Calculated properties

Calculations on a film with its surfaces parallel to the (111) planes of Fe (iron) (roughly 7 Å in thickness, outermost Fe sites occupied by Co) with GGA-PBEsol yield a density of states within about 0.2 eV of the Fermi energy of 1.107 states/eV per atom, a spin polarization near the Fermi level of -10.84 % and a highest spin magnetic moment among all atomic sites of 2.504 Bohr magnetons.
Calculations on a (110) film of TiAl (about 10 Å thick ({100} on the underlying cubic axes)) with WC yield a density of states within about 0.2 eV of the Fermi energy of 0.909 states/eV per atom.
Calculations on V3B2(100) (space group P4/mbm) (film thickness 8.5 Å) with GGA-PBEsol yield a density of states within about 0.2 eV of the Fermi energy of 0.702 states/eV per atom.
With r2SCAN meta-GGA, we obtain for ordered Ba0.8Sr0.2(100) (space group I4/m) (film thickness 5.4 Å) a density of states within about 0.2 eV of the Fermi energy of 1.748 states/eV per atom.
Calculations on Ti3NbAl2C2 (space group P3m1) with GGA-PBEsol yield a density of states within about 0.2 eV of the Fermi energy of 0.349 states/eV per atom.
Calculations on Li2VMoO4 (space group C2/m) with GGA-PBEsol yield a density of states within about 0.2 eV of the Fermi energy of 0.382 states/eV per atom.
Calculations on a film with its surfaces parallel to the (110) planes of AuIn2 (~9 Å thick) with GGA-PBE yield a density of states within about 0.2 eV of the Fermi energy of 0.398 states/eV per atom.
With GGA-PBE, we obtain for face-centered cubic gold(111) (film thickness 7.0 Å) (remark: doubtful) a density of states within about 0.2 eV of the Fermi energy of 0.309 states/eV per atom.
Calculations on a film with its surfaces parallel to the (111) planes of LiZn (roughly 11 Å in thickness, outermost Li sites occupied by Cd) with PBEsol+D3(BJ) yield a density of states within about 0.2 eV of the Fermi energy of 0.373 states/eV per atom.
Calculations on a film with its surfaces parallel to the (111) planes of Fe3Ga (~8 Å thick) with GGA-PBE yield a density of states within about 0.2 eV of the Fermi energy of 0.923 states/eV per atom, a spin polarization near the Fermi level of -50.72 % and a highest spin magnetic moment among all atomic sites of 2.540 Bohr magnetons.
Calculations on the (110) surface of tetrataenite (FeNi) (film thickness 8.7 Å) with AM05 yield a density of states within about 0.2 eV of the Fermi energy of 0.867 states/eV per atom, a spin polarization near the Fermi level of -58.31 % and a highest spin magnetic moment among all atomic sites of 2.939 Bohr magnetons.
Calculations on Ni3Sn2(001) (space group Pnma) (film thickness 8.2 Å) with GGA-PBE yield a density of states within about 0.2 eV of the Fermi energy of 0.754 states/eV per atom.
Calculations on L10 PtPd(101) (film thickness 13.5 Å) with GGA-PBE yield a density of states within about 0.2 eV of the Fermi energy of 1.878 states/eV per atom.
With GGA-PBE, we obtain for the (110) surface of B2 MgAu (space group Pm-3m) (11.5 Å film) a density of states within about 0.2 eV of the Fermi energy of 0.333 states/eV per atom.
With GGA-PBEsol, we obtain for Mg2PdZn(110) (space group P4/mmm) (film thickness 6.8 Å) a density of states within about 0.2 eV of the Fermi energy of 0.338 states/eV per atom.
With GGA-PBEsol, we obtain for ScVAl2 (space group Pmmm) a density of states within about 0.2 eV of the Fermi energy of 0.829 states/eV per atom and a mean magnitude of the group velocity on the Fermi surface of 2.757 10⁵ m/s.